WC predicts that VFeCoGa (F-43m) (+0.8% uniaxial strain along [001]) has a total magnetic moment per atom of 0.24 Bohr magnetons per atom.